[ωB97M-V//ωB97X-D3(BJ)] the gas-phase dissociative electron attachment e⁻ + Pt(CO)3(py) → Pt(CO)2(py)⁻ (as loosely held pieces) + CO, py: pyridine (remark: not checked against measurements): thermochemical threshold energy at 0 K = 0.01 eV
[r2SCAN-D4//ωB97X-D3(BJ)] gas-phase ion-pair formation e⁻ + PdCpH → PdCp⁺ + H⁻ + e⁻ (remark: not checked against measurements): thermochemical threshold energy at 0 K = 8.67 eV
[B2GP-PLYP-D3(BJ)//ωB97X-D3(BJ)] gas-phase dissociative electron attachment e⁻ + NbCl4(OtBu) → NbCl4⁻ + OtBu (remark: not checked against measurements): thermochemical threshold energy at 0 K = 1.23 eV
[r2SCAN-D4//ωB97X-D3(BJ)] appearance of WOCl3(thf)⁺ from gas-phase WOCl4(thf) by electron impact, with neutral Cl and 2 electrons as the other products, thf: tetrahydrofuran (remark: not checked against measurements): thermochemical threshold energy at 0 K = 9.97 eV
[B2GP-PLYP-D3(BJ)//ωB97X-D3(BJ)] gas-phase dissociative electron attachment e⁻ + Te(OiPr)2 → Te(OiPr)⁻ + OiPr (remark: not checked against measurements): thermochemical threshold energy at 0 K = 0.68 eV
[PBE0-D3(BJ)//ωB97X-D3(BJ)] gas-phase dissociative ionization e⁻ + SiBr(NMe2) → SiBr + NMe2⁺ (rearranged) + 2 e⁻ (remark: not checked against measurements): thermochemical threshold energy at 0 K = 9.74 eV
[ωB97M-V//ωB97X-D3(BJ)] gas-phase dissociative ionization e⁻ + Ti(SiH3)(NMe2)3 → Ti(SiH3)(NMe2)2 + NMe2⁺ (rearranged) + 2 e⁻ (remark: not checked against measurements): thermochemical threshold energy at 0 K = 9.22 eV
[ωB97M-V//ωB97X-D3(BJ)] gas-phase dissociative electron attachment e⁻ + Se(tBu)2 → Se(tBu)⁻ + tBu (remark: not checked against measurements): thermochemical threshold energy at 0 K = 0.48 eV